Calculated properties

crystal	system	theory	remark	result
Pca2₁ HfO2 with 12.5% La on cation sites, compensated by vacancies on 3.12% of O sites	film orientation (001), -2% biaxial strain, single quasi-random Hf28La4O62 supercell, lowest unconstrained path located for switching 32 formula units	GGA-PBEsol	not checked against measurements; the polar phase is strongly distorted	polarization switching barrier 76.5 meV per formula unit
Pca2₁ Hf0.75Zr0.25O2 with 6.25% Sc on cation sites, compensated by vacancies on 1.56% of O sites	0 GPa, one Hf23Zr7Sc2O63 quasirandom supercell, lowest of the unconstrained ferroelectric switching paths found, 32 formula units	r2SCAN+rVV10	not checked against measurements	polarization switching barrier 50.3 meV per formula unit
ZrO2 (polar orthorhombic, No. 29) doped with La and Ta on 6.25% and 6.25% of the cation sites respectively	(001) thin film, in-plane biaxial strain -2%, one Zr28La2Ta2O64 quasirandom supercell, homogeneous ferroelectric switching along the Pbcm path in which O²⁻ penetrates the cation planes	r2SCAN+rVV10	not checked against measurements	polarization switching barrier 104.3 meV per formula unit; energy of the switched state referenced to the as-built state, dopants staying on the same sites -0.1 meV per formula unit; Ps along c (ΔP/2) 66.2 μC cm⁻²
wurtzite ZnO with Na on 4.17% of the cation sites and Ga on 4.17% of the cation sites	stress-free, one quasi-random Zn44Na2Ga2O48 cell, lowest unconstrained path found for polarization reversal in 48 formula units	DFT-LDA	not checked against measurements	polarization switching barrier 59.2 meV per formula unit
polar orthorhombic (Pca21) HfO2 with Lu on 6.25% of the cation sites and compensating vacancies on 1.56% of the O sites	(111) film at 0% biaxial strain, one quasi-random Hf30Lu2O63 cell, uniform polarization reversal through the tetragonal structure	DFT-LDA	not checked against measurements	polarization switching barrier 60.6 meV per formula unit; energy of the switched state referenced to the as-built state, dopants staying on the same sites 10.3 meV per formula unit; Ps along c (ΔP/2) 52.3 μC cm⁻²
polar orthorhombic (Pca21) Hf0.75Zr0.25O2 with Sc on 12.5% of the cation sites and compensating vacancies on 3.12% of the O sites	stress-free, one quasi-random Hf21Zr7Sc4O62 cell, uniform polarization reversal through the tetragonal structure	DFT-LDA	not checked against measurements	polarization switching barrier 22.4 meV per formula unit; energy of the switched state referenced to the as-built state, dopants staying on the same sites 7.9 meV per formula unit; Ps along c (ΔP/2) 42.2 μC cm⁻²
HfO2 (polar orthorhombic, No. 29) doped with Ba and Ta on 6.25% and 12.5% of the cation sites respectively	0 GPa, one Hf26Ta4Ba2O64 quasirandom supercell, lowest of the unconstrained ferroelectric switching paths found, 32 formula units	GGA-PBEsol	not checked against measurements	polarization switching barrier 20.9 meV per formula unit
polar orthorhombic (Pca21) ZrO2 with N on 3.12% of the anion sites and compensating vacancies on 1.56% of the O sites	(111) film at +2% biaxial strain, Zr32O61N2 cell, uniform polarization reversal through the tetragonal structure	r2SCAN+rVV10	not checked against measurements; probably an upper bound; the tetragonal structure is distorted	polarization switching barrier 22.1 meV per formula unit
wurtzite AlN with Mg on 12.5% of the cation sites and compensating vacancies on 4.17% of the N sites	stress-free, one quasi-random Al42Mg6N46 cell, lowest unconstrained path found for polarization reversal in 48 formula units	HSE06 on r2SCAN+rVV10 geometries	not checked against measurements	polarization switching barrier 70.3 meV per formula unit
Sc-doped wurtzite Zn0.67Mg0.33O with Sc on 4.17% of cation sites and charge-compensating vacancies on 2.08% of cation sites	unstressed, one Zn29Mg16Sc2O48 SQS, uniform polarity inversion across the flat-layer hexagonal state	r2SCAN meta-GGA	not checked against measurements	polarization switching barrier 31.9 meV per formula unit; energy of the switched state referenced to the as-built state, dopants staying on the same sites -0.2 meV per formula unit
Cr-doped wurtzite GaN with Cr on 4.17% of cation sites	unstressed, one Ga46Cr2N48 SQS, uniform polarity inversion across the flat-layer hexagonal state	HSE06 on r2SCAN+rVV10 geometries	not checked against measurements	polarization switching barrier 447.7 meV per formula unit
Pca2₁ Hf0.25Zr0.75O2 with 3.12% Ca on cation sites, compensated by vacancies on 1.56% of O sites	stress-free cell, one SQS of composition Zr24Hf7CaO63, uniform +P to -P reversal, polar ↔ spacer layers	r2SCAN meta-GGA	not checked against measurements	polarization switching barrier 45.3 meV per formula unit; energy of the switched state referenced to the as-built state, dopants staying on the same sites 15.9 meV per formula unit; Ps along c (ΔP/2) 47.3 μC cm⁻²